According to DFT (r2SCAN), Sr₄SbAs in P4/mmm, tetragonal has a lattice constant a of 5.383 Å, a lattice constant c of 7.655 Å, a density of 4.096 g/cm³ and a mean distance to the nearest neighbour of 3.265 Å.
At the HSE06+D3(BJ) level, silicon monotelluride in Cmc2₁, orthorhombic shows a theoretical smallest direct gap of 1.242 eV.
According to PET-OMat-S (machine-learned potential), AlGaNAs in P4̄m2, tetragonal has a bulk modulus of 98 GPa.
According to DFT (PBEsol), CsRb₂YI₆ (cesium rubidium yttrium iodide) in R3, rhombohedral has a bulk modulus of 9 GPa.